Relaxed structures from a DFT study of CH2 adsorbed on Ir(111) precovered with 1.9 (EtCp) per nm²

They can include metastable forms and reference structures, such as a clean host or a free molecule. Learned potentials proposed many of the starting structures, and made any amorphous part.

A slab (C22H29Ir150), relaxed in rev-vdW-DF2 with the first 100 atoms held:
201
Lattice="13.643 0 0 -6.8215 11.8152 0 0 0 30" pbc="T T F"
Ir 1.364 0.788 6
Ir 4.093 0.788 6
Ir 6.821 0.788 6
Ir 9.55 0.788 6
Ir 12.279 0.788 6
Ir 0 3.151 6
Ir 2.729 3.151 6
Ir 5.457 3.151 6
Ir 8.186 3.151 6
Ir 10.914 3.151 6
Ir -1.364 5.514 6
Ir 1.364 5.514 6
Ir 4.093 5.514 6
Ir 6.822 5.514 6
Ir 9.55 5.514 6
Ir -2.729 7.877 6
Ir 0 7.877 6
Ir 2.729 7.877 6
Ir 5.457 7.877 6
Ir 8.186 7.877 6
Ir -4.093 10.24 6
Ir -1.364 10.24 6
Ir 1.364 10.24 6
Ir 4.093 10.24 6
Ir 6.822 10.24 6
Ir 0 0 8.228
Ir 2.729 0 8.228
Ir 5.457 0 8.228
Ir 8.186 0 8.228
Ir 10.914 0 8.228
Ir -1.364 2.363 8.228
Ir 1.364 2.363 8.228
Ir 4.093 2.363 8.228
Ir 6.822 2.363 8.228
Ir 9.55 2.363 8.228
Ir -2.729 4.726 8.228
Ir 0 4.726 8.228
Ir 2.729 4.726 8.228
Ir 5.457 4.726 8.228
Ir 8.186 4.726 8.228
Ir -4.093 7.089 8.228
Ir -1.364 7.089 8.228
Ir 1.364 7.089 8.228
Ir 4.093 7.089 8.228
Ir 6.821 7.089 8.228
Ir -5.457 9.452 8.228
Ir -2.729 9.452 8.228
Ir 0 9.452 8.228
Ir 2.729 9.452 8.228
Ir 5.457 9.452 8.228
Ir 0 1.575 10.456
Ir 2.729 1.575 10.456
Ir 5.457 1.575 10.456
Ir 8.186 1.575 10.456
Ir 10.914 1.575 10.456
Ir -1.364 3.938 10.456
Ir 1.364 3.938 10.456
Ir 4.093 3.938 10.456
Ir 6.822 3.938 10.456
Ir 9.55 3.938 10.456
Ir -2.729 6.301 10.456
Ir 0 6.301 10.456
Ir 2.729 6.301 10.456
Ir 5.457 6.301 10.456
Ir 8.186 6.301 10.456
Ir -4.093 8.665 10.456
Ir -1.364 8.665 10.456
Ir 1.364 8.665 10.456
Ir 4.093 8.665 10.456
Ir 6.821 8.665 10.456
Ir -5.457 11.027 10.456
Ir -2.729 11.027 10.456
Ir 0 11.027 10.456
Ir 2.729 11.027 10.456
Ir 5.457 11.027 10.456
Ir 1.364 0.788 12.684
Ir 4.093 0.788 12.684
Ir 6.821 0.788 12.684
Ir 9.55 0.788 12.684
Ir 12.279 0.788 12.684
Ir 0 3.151 12.684
Ir 2.729 3.151 12.684
Ir 5.457 3.151 12.684
Ir 8.186 3.151 12.684
Ir 10.914 3.151 12.684
Ir -1.364 5.514 12.684
Ir 1.364 5.514 12.684
Ir 4.093 5.514 12.684
Ir 6.822 5.514 12.684
Ir 9.55 5.514 12.684
Ir -2.729 7.877 12.684
Ir 0 7.877 12.684
Ir 2.729 7.877 12.684
Ir 5.457 7.877 12.684
Ir 8.186 7.877 12.684
Ir -4.093 10.24 12.684
Ir -1.364 10.24 12.684
Ir 1.364 10.24 12.684
Ir 4.093 10.24 12.684
Ir 6.822 10.24 12.684
Ir 2.734 0.001 14.912
Ir 5.446 -0.001 14.897
Ir 8.188 0.016 14.903
Ir 10.915 0.012 14.909
Ir 6.834 2.347 14.922
Ir 1.389 2.353 14.922
Ir 4.081 2.36 14.905
Ir 9.553 2.358 14.915
Ir 12.271 2.35 14.904
Ir -2.732 4.731 14.912
Ir 0 4.736 14.901
Ir 2.732 4.729 14.892
Ir 5.462 4.741 14.914
Ir 8.194 4.721 14.895
Ir -4.094 7.091 14.883
Ir -1.366 7.077 14.903
Ir 1.369 7.088 14.899
Ir 4.093 7.088 14.913
Ir 6.808 7.076 14.916
Ir 2.746 9.45 14.92
Ir 5.446 9.437 14.905
Ir -5.457 9.455 14.903
Ir -2.726 9.466 14.904
Ir 0.005 9.451 14.89
Ir -6.814 11.807 14.895
Ir -0.011 1.568 17.047
Ir 5.462 1.583 17.046
Ir -1.332 3.903 17.025
Ir 6.813 3.952 17.048
Ir -4.088 8.622 17.044
Ir 4.09 3.924 17.053
Ir 1.364 3.951 17.072
Ir 2.69 6.286 17.127
Ir 8.228 6.295 17.061
Ir -1.345 8.706 17.056
Ir 1.328 8.68 17.052
Ir 6.846 8.675 17.052
Ir 0 11.016 17.062
Ir 2.716 11.008 17.05
Ir 5.473 11.021 17.061
Ir 9.54 3.952 17.152
Ir -2.723 6.313 17.198
Ir -0.021 6.292 17.204
Ir -5.476 11.014 17.157
Ir 2.708 1.604 17.329
Ir 8.155 1.576 17.31
Ir 10.943 1.559 17.27
Ir 5.478 6.285 17.299
Ir 4.089 8.686 17.268
Ir -2.715 11.007 17.267
C -1.376 6.248 18.779
C 9.556 3.362 19.2
C 3.163 6.581 19.18
C -4.95 11.295 19.199
C 8.865 1.072 19.327
C 10.353 1.1 19.309
C 3.499 1.229 19.344
C 8.377 2.43 19.329
C 10.761 2.479 19.265
C 4.537 6.001 19.276
C 3.37 8.061 19.259
C 4.777 8.346 19.315
C -3.581 10.696 19.262
C -2.598 11.744 19.313
C 2.08 0.968 19.351
H -1.381 5.329 19.392
C 5.527 7.048 19.358
H -1.366 7.143 19.422
H 1.457 3.79 19.498
H 0.077 1.668 19.631
H 6.737 3.784 19.642
H -3.414 9.687 19.644
H 11.712 2.842 19.661
H 4.696 4.999 19.684
H 2.595 8.723 19.651
H -1.602 11.63 19.744
H 8.317 0.239 19.774
H 10.945 0.297 19.751
H 3.948 2.117 19.793
H 9.56 4.259 19.833
H 2.378 6.146 19.811
H 5.202 9.248 19.762
H -5.716 10.846 19.846
H 7.318 6.004 19.923
H 7.487 7.756 19.872
H 6.361 2.087 19.954
C 1.058 1.747 20.145
C 7.143 2.853 20.087
C 6.799 6.945 20.168
C 1.376 3.206 20.439
H 2.326 3.317 20.986
H 0.579 3.664 21.044
H 0.935 1.202 21.103
C 7.434 3.07 21.578
H 8.173 3.87 21.732
C 6.508 7.016 21.674
H 6.005 7.959 21.94
H 7.83 2.152 22.039
H 5.855 6.188 21.99
H 6.515 3.352 22.114
H 7.441 6.955 22.253

A slab (C22H29Ir150), relaxed in rev-vdW-DF2 with the first 100 atoms held:
201
Lattice="13.643 0 0 -6.8215 11.8152 0 0 0 30" pbc="T T F"
Ir 1.364 0.788 6
Ir 4.093 0.788 6
Ir 6.821 0.788 6
Ir 9.55 0.788 6
Ir 12.279 0.788 6
Ir 0 3.151 6
Ir 2.729 3.151 6
Ir 5.457 3.151 6
Ir 8.186 3.151 6
Ir 10.914 3.151 6
Ir -1.364 5.514 6
Ir 1.364 5.514 6
Ir 4.093 5.514 6
Ir 6.822 5.514 6
Ir 9.55 5.514 6
Ir -2.729 7.877 6
Ir 0 7.877 6
Ir 2.729 7.877 6
Ir 5.457 7.877 6
Ir 8.186 7.877 6
Ir -4.093 10.24 6
Ir -1.364 10.24 6
Ir 1.364 10.24 6
Ir 4.093 10.24 6
Ir 6.822 10.24 6
Ir 0 0 8.228
Ir 2.729 0 8.228
Ir 5.457 0 8.228
Ir 8.186 0 8.228
Ir 10.914 0 8.228
Ir -1.364 2.363 8.228
Ir 1.364 2.363 8.228
Ir 4.093 2.363 8.228
Ir 6.822 2.363 8.228
Ir 9.55 2.363 8.228
Ir -2.729 4.726 8.228
Ir 0 4.726 8.228
Ir 2.729 4.726 8.228
Ir 5.457 4.726 8.228
Ir 8.186 4.726 8.228
Ir -4.093 7.089 8.228
Ir -1.364 7.089 8.228
Ir 1.364 7.089 8.228
Ir 4.093 7.089 8.228
Ir 6.821 7.089 8.228
Ir -5.457 9.452 8.228
Ir -2.729 9.452 8.228
Ir 0 9.452 8.228
Ir 2.729 9.452 8.228
Ir 5.457 9.452 8.228
Ir 0 1.575 10.456
Ir 2.729 1.575 10.456
Ir 5.457 1.575 10.456
Ir 8.186 1.575 10.456
Ir 10.914 1.575 10.456
Ir -1.364 3.938 10.456
Ir 1.364 3.938 10.456
Ir 4.093 3.938 10.456
Ir 6.822 3.938 10.456
Ir 9.55 3.938 10.456
Ir -2.729 6.301 10.456
Ir 0 6.301 10.456
Ir 2.729 6.301 10.456
Ir 5.457 6.301 10.456
Ir 8.186 6.301 10.456
Ir -4.093 8.665 10.456
Ir -1.364 8.665 10.456
Ir 1.364 8.665 10.456
Ir 4.093 8.665 10.456
Ir 6.821 8.665 10.456
Ir -5.457 11.027 10.456
Ir -2.729 11.027 10.456
Ir 0 11.027 10.456
Ir 2.729 11.027 10.456
Ir 5.457 11.027 10.456
Ir 1.364 0.788 12.684
Ir 4.093 0.788 12.684
Ir 6.821 0.788 12.684
Ir 9.55 0.788 12.684
Ir 12.279 0.788 12.684
Ir 0 3.151 12.684
Ir 2.729 3.151 12.684
Ir 5.457 3.151 12.684
Ir 8.186 3.151 12.684
Ir 10.914 3.151 12.684
Ir -1.364 5.514 12.684
Ir 1.364 5.514 12.684
Ir 4.093 5.514 12.684
Ir 6.822 5.514 12.684
Ir 9.55 5.514 12.684
Ir -2.729 7.877 12.684
Ir 0 7.877 12.684
Ir 2.729 7.877 12.684
Ir 5.457 7.877 12.684
Ir 8.186 7.877 12.684
Ir -4.093 10.24 12.684
Ir -1.364 10.24 12.684
Ir 1.364 10.24 12.684
Ir 4.093 10.24 12.684
Ir 6.822 10.24 12.684
Ir 2.732 0.003 14.918
Ir -1.361 2.374 14.903
Ir 1.378 2.364 14.901
Ir 4.085 2.355 14.906
Ir 6.817 2.361 14.89
Ir 9.56 2.372 14.894
Ir -2.726 4.722 14.912
Ir -0.018 4.712 14.918
Ir 2.737 4.722 14.896
Ir 5.448 4.735 14.902
Ir 8.2 4.719 14.902
Ir -4.089 7.087 14.899
Ir -1.373 7.084 14.9
Ir 1.367 7.097 14.893
Ir 4.108 7.107 14.93
Ir 6.82 7.089 14.887
Ir 5.441 9.442 14.904
Ir -5.46 9.458 14.909
Ir -2.728 9.475 14.918
Ir 0.002 9.453 14.898
Ir 2.731 9.455 14.912
Ir -6.816 11.812 14.906
Ir -1.382 11.808 14.906
Ir 1.378 11.812 14.905
Ir 4.081 11.807 14.914
Ir -0.009 1.584 17.046
Ir 5.489 1.595 17.044
Ir 10.925 1.564 17.043
Ir 2.689 6.297 17.032
Ir 8.155 6.312 17.045
Ir -0.021 11.044 17.047
Ir 5.477 11.039 17.048
Ir 8.167 1.58 17.058
Ir 1.379 3.95 17.069
Ir 6.848 3.902 17.052
Ir 0.011 6.32 17.05
Ir -4.103 8.639 17.056
Ir 1.343 8.65 17.136
Ir 6.817 8.634 17.069
Ir -1.362 8.662 17.066
Ir 2.723 1.614 17.25
Ir 4.1 3.978 17.175
Ir -2.728 6.323 17.159
Ir 5.466 6.282 17.192
Ir -5.477 11.003 17.165
Ir -1.33 3.945 17.307
Ir 9.526 3.935 17.258
Ir 4.113 8.663 17.342
Ir -2.712 11.002 17.318
Ir 2.717 11.056 17.261
C 4.798 5.105 18.773
C -2.733 5.702 19.2
C 1.798 8.954 19.186
C 1.944 10.44 19.245
C -4.935 11.321 19.2
C 4.201 0.093 19.322
C 2.022 0.993 19.257
C 3.412 1.352 19.298
C 10.119 3.44 19.301
C 11.606 3.415 19.319
C -1.55 4.774 19.325
C 9.706 4.817 19.263
C 3.196 8.43 19.313
C -3.53 10.788 19.346
C 3.337 10.786 19.313
H 5.592 4.636 19.381
H 4.019 5.538 19.421
C 4.134 9.52 19.408
H -1.366 8.855 19.526
H 1.22 1.628 19.638
H 6.663 8.003 19.555
H 1.14 11.084 19.609
H 3.798 2.28 19.721
H 9.523 2.632 19.728
H 8.751 5.177 19.652
H 0.019 6.187 19.714
H -3.872 8.697 19.696
H 5.202 0.071 19.757
H -1.488 2.581 19.762
H 3.384 7.449 19.752
H 1.03 8.497 19.824
H 3.717 11.705 19.764
H 0.504 4.5 19.894
H -2.735 6.585 19.851
H 6.002 10.389 19.944
H -5.683 10.87 19.865
C -0.324 5.203 20.092
C -3.329 9.539 20.174
C 5.351 9.574 20.303
C 6.162 8.301 20.493
C -1.888 9.143 20.462
H 5.532 7.453 20.807
H -1.321 9.967 20.922
H -3.853 9.725 21.134
H -1.848 8.286 21.151
H 6.937 8.453 21.26
H 4.967 9.906 21.29
C -0.603 5.284 21.599
H -1.424 5.983 21.821
H -0.886 4.298 22
H 0.29 5.629 22.141

A slab (C22H29Ir150), relaxed in rev-vdW-DF2 with the first 100 atoms held:
201
Lattice="13.643 0 0 -6.8215 11.8152 0 0 0 30" pbc="T T F"
Ir 1.364 0.788 6
Ir 4.093 0.788 6
Ir 6.821 0.788 6
Ir 9.55 0.788 6
Ir 12.279 0.788 6
Ir 0 3.151 6
Ir 2.729 3.151 6
Ir 5.457 3.151 6
Ir 8.186 3.151 6
Ir 10.914 3.151 6
Ir -1.364 5.514 6
Ir 1.364 5.514 6
Ir 4.093 5.514 6
Ir 6.822 5.514 6
Ir 9.55 5.514 6
Ir -2.729 7.877 6
Ir 0 7.877 6
Ir 2.729 7.877 6
Ir 5.457 7.877 6
Ir 8.186 7.877 6
Ir -4.093 10.24 6
Ir -1.364 10.24 6
Ir 1.364 10.24 6
Ir 4.093 10.24 6
Ir 6.822 10.24 6
Ir 0 0 8.228
Ir 2.729 0 8.228
Ir 5.457 0 8.228
Ir 8.186 0 8.228
Ir 10.914 0 8.228
Ir -1.364 2.363 8.228
Ir 1.364 2.363 8.228
Ir 4.093 2.363 8.228
Ir 6.822 2.363 8.228
Ir 9.55 2.363 8.228
Ir -2.729 4.726 8.228
Ir 0 4.726 8.228
Ir 2.729 4.726 8.228
Ir 5.457 4.726 8.228
Ir 8.186 4.726 8.228
Ir -4.093 7.089 8.228
Ir -1.364 7.089 8.228
Ir 1.364 7.089 8.228
Ir 4.093 7.089 8.228
Ir 6.821 7.089 8.228
Ir -5.457 9.452 8.228
Ir -2.729 9.452 8.228
Ir 0 9.452 8.228
Ir 2.729 9.452 8.228
Ir 5.457 9.452 8.228
Ir 0 1.575 10.456
Ir 2.729 1.575 10.456
Ir 5.457 1.575 10.456
Ir 8.186 1.575 10.456
Ir 10.914 1.575 10.456
Ir -1.364 3.938 10.456
Ir 1.364 3.938 10.456
Ir 4.093 3.938 10.456
Ir 6.822 3.938 10.456
Ir 9.55 3.938 10.456
Ir -2.729 6.301 10.456
Ir 0 6.301 10.456
Ir 2.729 6.301 10.456
Ir 5.457 6.301 10.456
Ir 8.186 6.301 10.456
Ir -4.093 8.665 10.456
Ir -1.364 8.665 10.456
Ir 1.364 8.665 10.456
Ir 4.093 8.665 10.456
Ir 6.821 8.665 10.456
Ir -5.457 11.027 10.456
Ir -2.729 11.027 10.456
Ir 0 11.027 10.456
Ir 2.729 11.027 10.456
Ir 5.457 11.027 10.456
Ir 1.364 0.788 12.684
Ir 4.093 0.788 12.684
Ir 6.821 0.788 12.684
Ir 9.55 0.788 12.684
Ir 12.279 0.788 12.684
Ir 0 3.151 12.684
Ir 2.729 3.151 12.684
Ir 5.457 3.151 12.684
Ir 8.186 3.151 12.684
Ir 10.914 3.151 12.684
Ir -1.364 5.514 12.684
Ir 1.364 5.514 12.684
Ir 4.093 5.514 12.684
Ir 6.822 5.514 12.684
Ir 9.55 5.514 12.684
Ir -2.729 7.877 12.684
Ir 0 7.877 12.684
Ir 2.729 7.877 12.684
Ir 5.457 7.877 12.684
Ir 8.186 7.877 12.684
Ir -4.093 10.24 12.684
Ir -1.364 10.24 12.684
Ir 1.364 10.24 12.684
Ir 4.093 10.24 12.684
Ir 6.822 10.24 12.684
Ir 2.73 0.006 14.905
Ir 5.464 0.02 14.915
Ir 8.185 0.01 14.898
Ir 10.919 0.005 14.909
Ir -1.365 2.365 14.889
Ir 1.368 2.356 14.907
Ir 4.096 2.363 14.918
Ir 6.809 2.357 14.905
Ir 9.554 2.353 14.903
Ir -2.72 4.738 14.897
Ir 0 4.736 14.905
Ir 2.74 4.721 14.907
Ir 5.442 4.713 14.908
Ir 8.182 4.724 14.89
Ir -4.08 7.085 14.902
Ir -1.362 7.083 14.913
Ir 1.35 7.071 14.91
Ir 4.096 7.103 14.906
Ir 6.818 7.111 14.906
Ir -2.722 9.449 14.901
Ir -0.008 9.446 14.905
Ir 2.737 9.439 14.904
Ir 5.458 9.445 14.914
Ir 8.175 9.442 14.914
Ir 6.819 11.807 14.895
Ir -1.367 3.897 17.042
Ir 1.347 3.941 17.048
Ir 6.859 3.949 17.042
Ir 9.529 3.979 17.049
Ir 5.461 6.283 17.046
Ir 1.371 8.664 17.048
Ir 2.7 10.989 17.024
Ir -0.027 1.576 17.07
Ir 2.725 6.291 17.062
Ir 8.182 6.285 17.057
Ir -4.106 8.675 17.051
Ir -5.436 11.035 17.058
Ir -2.728 11.005 17.052
Ir 0.01 11.025 17.073
Ir 5.46 11.049 17.129
Ir 2.708 1.548 17.162
Ir 8.223 1.561 17.174
Ir 10.91 1.585 17.198
Ir -1.354 8.686 17.167
Ir 5.487 1.548 17.316
Ir 4.078 3.958 17.252
Ir -2.759 6.301 17.262
Ir 0.019 6.293 17.304
Ir 4.076 8.645 17.282
Ir 6.846 8.659 17.31
C 9.555 1.531 18.774
C 3.234 1.862 19.2
C -1.358 8.055 19.205
C 5.431 10.513 19.185
C 5.552 2.44 19.328
C 3.375 3.349 19.254
C 4.768 3.703 19.298
C -2.168 5.798 19.302
C -0.681 5.761 19.316
C -0.184 7.115 19.326
C -2.567 7.179 19.265
C 4.719 8.227 19.321
C 4.256 9.589 19.266
C 6.622 9.62 19.286
H 9.561 0.619 19.395
C 4.638 1.325 19.351
H 9.541 2.432 19.411
C 6.218 8.238 19.369
H 0.006 11.229 19.545
H 2.575 3.985 19.637
H 5.155 4.623 19.738
H -2.766 4.992 19.731
H -3.514 7.548 19.662
H 1.394 8.513 19.72
H 3.297 9.919 19.669
H 7.572 9.984 19.687
H -2.508 11.042 19.681
H 2.468 1.413 19.847
H 6.555 2.409 19.757
H -0.141 4.918 19.753
H 6.725 6.195 19.821
H 4.153 7.412 19.777
H 5.414 11.419 19.804
H 1.862 6.815 19.886
H -1.352 8.935 19.859
H 8.041 7.341 20.032
C 1.046 7.529 20.094
C 4.843 0.071 20.17
C 6.959 7.209 20.189
C -0.537 11.503 20.473
H 6.838 0.513 20.947
H 4.306 0.246 21.125
H -0.5 10.64 21.154
C 0.774 7.602 21.602
C 6.621 7.327 21.681
H -0.036 8.312 21.832
H 5.548 7.164 21.865
H 0.478 6.618 21.996
H 1.673 7.931 22.144
H 6.879 8.326 22.066
H 7.18 6.582 22.266

A slab (C22H29Ir150), relaxed in rev-vdW-DF2 with the first 100 atoms held:
201
Lattice="13.643 0 0 -6.8215 11.8152 0 0 0 30" pbc="T T F"
Ir 1.364 0.788 6
Ir 4.093 0.788 6
Ir 6.821 0.788 6
Ir 9.55 0.788 6
Ir 12.279 0.788 6
Ir 0 3.151 6
Ir 2.729 3.151 6
Ir 5.457 3.151 6
Ir 8.186 3.151 6
Ir 10.914 3.151 6
Ir -1.364 5.514 6
Ir 1.364 5.514 6
Ir 4.093 5.514 6
Ir 6.822 5.514 6
Ir 9.55 5.514 6
Ir -2.729 7.877 6
Ir 0 7.877 6
Ir 2.729 7.877 6
Ir 5.457 7.877 6
Ir 8.186 7.877 6
Ir -4.093 10.24 6
Ir -1.364 10.24 6
Ir 1.364 10.24 6
Ir 4.093 10.24 6
Ir 6.822 10.24 6
Ir 0 0 8.228
Ir 2.729 0 8.228
Ir 5.457 0 8.228
Ir 8.186 0 8.228
Ir 10.914 0 8.228
Ir -1.364 2.363 8.228
Ir 1.364 2.363 8.228
Ir 4.093 2.363 8.228
Ir 6.822 2.363 8.228
Ir 9.55 2.363 8.228
Ir -2.729 4.726 8.228
Ir 0 4.726 8.228
Ir 2.729 4.726 8.228
Ir 5.457 4.726 8.228
Ir 8.186 4.726 8.228
Ir -4.093 7.089 8.228
Ir -1.364 7.089 8.228
Ir 1.364 7.089 8.228
Ir 4.093 7.089 8.228
Ir 6.821 7.089 8.228
Ir -5.457 9.452 8.228
Ir -2.729 9.452 8.228
Ir 0 9.452 8.228
Ir 2.729 9.452 8.228
Ir 5.457 9.452 8.228
Ir 0 1.575 10.456
Ir 2.729 1.575 10.456
Ir 5.457 1.575 10.456
Ir 8.186 1.575 10.456
Ir 10.914 1.575 10.456
Ir -1.364 3.938 10.456
Ir 1.364 3.938 10.456
Ir 4.093 3.938 10.456
Ir 6.822 3.938 10.456
Ir 9.55 3.938 10.456
Ir -2.729 6.301 10.456
Ir 0 6.301 10.456
Ir 2.729 6.301 10.456
Ir 5.457 6.301 10.456
Ir 8.186 6.301 10.456
Ir -4.093 8.665 10.456
Ir -1.364 8.665 10.456
Ir 1.364 8.665 10.456
Ir 4.093 8.665 10.456
Ir 6.821 8.665 10.456
Ir -5.457 11.027 10.456
Ir -2.729 11.027 10.456
Ir 0 11.027 10.456
Ir 2.729 11.027 10.456
Ir 5.457 11.027 10.456
Ir 1.364 0.788 12.684
Ir 4.093 0.788 12.684
Ir 6.821 0.788 12.684
Ir 9.55 0.788 12.684
Ir 12.279 0.788 12.684
Ir 0 3.151 12.684
Ir 2.729 3.151 12.684
Ir 5.457 3.151 12.684
Ir 8.186 3.151 12.684
Ir 10.914 3.151 12.684
Ir -1.364 5.514 12.684
Ir 1.364 5.514 12.684
Ir 4.093 5.514 12.684
Ir 6.822 5.514 12.684
Ir 9.55 5.514 12.684
Ir -2.729 7.877 12.684
Ir 0 7.877 12.684
Ir 2.729 7.877 12.684
Ir 5.457 7.877 12.684
Ir 8.186 7.877 12.684
Ir -4.093 10.24 12.684
Ir -1.364 10.24 12.684
Ir 1.364 10.24 12.684
Ir 4.093 10.24 12.684
Ir 6.822 10.24 12.684
Ir 0.006 0.004 14.894
Ir 2.732 0.004 14.911
Ir 8.192 0.009 14.901
Ir 10.919 0.024 14.919
Ir 1.372 2.373 14.935
Ir 4.079 2.359 14.91
Ir 6.828 2.361 14.902
Ir 9.559 2.365 14.912
Ir 12.281 2.355 14.906
Ir 0.003 4.724 14.884
Ir 2.721 4.73 14.925
Ir 5.451 4.738 14.911
Ir 8.198 4.723 14.897
Ir 10.911 4.713 14.91
Ir -1.364 7.08 14.891
Ir 1.386 7.066 14.911
Ir 4.098 7.086 14.916
Ir 6.803 7.073 14.912
Ir 9.55 7.086 14.883
Ir 2.735 9.449 14.903
Ir 5.453 9.447 14.896
Ir -5.454 9.464 14.895
Ir -2.725 9.478 14.909
Ir 0.006 9.454 14.884
Ir -1.376 11.811 14.896
Ir -0.021 1.533 17.05
Ir 5.49 1.579 17.042
Ir 4.124 3.929 17.047
Ir 6.817 3.944 17.043
Ir -4.09 8.635 17.043
Ir 6.847 8.68 17.048
Ir -1.364 3.948 17.095
Ir -2.76 6.342 17.061
Ir 8.205 6.311 17.059
Ir -0.016 6.37 17.137
Ir -1.346 8.655 17.067
Ir 1.337 8.684 17.055
Ir 4.117 8.701 17.145
Ir 0.013 11.013 17.064
Ir 2.726 11.01 17.053
Ir 5.473 11.024 17.065
Ir 8.17 1.549 17.158
Ir 2.738 1.563 17.247
Ir 1.386 3.918 17.248
Ir 9.543 3.966 17.249
Ir -5.463 10.996 17.152
Ir 10.932 1.551 17.334
Ir 2.749 6.331 17.273
Ir 5.502 6.315 17.314
Ir -2.7 10.982 17.317
C -0.075 4.806 18.373
H 1.83 3.614 18.74
C 8.682 1.87 19.199
C 4.162 8.14 19.197
C -4.944 11.283 19.195
C 4.205 0.006 19.336
C 2.043 0.95 19.252
C 3.44 1.282 19.302
C 10.996 2.457 19.339
C 8.817 3.357 19.253
C 10.206 3.718 19.303
C 4.825 5.847 19.343
C 3.341 5.9 19.331
C 5.332 7.197 19.325
C 2.948 7.277 19.273
C -3.551 10.722 19.347
C 10.087 1.338 19.359
H -0.142 4.83 19.471
H -1.377 8.831 19.542
H 1.248 1.596 19.629
H 8.012 3.993 19.626
H 1.993 7.655 19.643
H -3.912 8.62 19.609
H 5.46 11.262 19.568
H 3.842 2.201 19.732
H 10.589 4.647 19.73
H 6.925 8.594 19.684
H 2.95 11.057 19.7
H 7.916 1.417 19.844
H 11.991 2.434 19.785
H 5.362 5.01 19.794
H 2.736 5.112 19.778
H 4.178 9.036 19.828
H -5.714 10.847 19.848
H -1.619 11.773 19.774
H 7.389 6.903 19.872
C 6.574 7.618 20.074
C -3.385 9.443 20.135
C 10.293 0.091 20.186
C -1.962 9.018 20.464
C 4.917 11.536 20.495
H 12.282 0.555 20.966
H -1.964 8.084 21.045
H -1.428 9.785 21.047
H 9.752 0.266 21.139
H -3.947 9.597 21.079
H 4.962 10.681 21.184
C 6.314 7.715 21.583
H 5.506 8.427 21.81
H 6.024 6.737 21.996
H 7.22 8.052 22.11
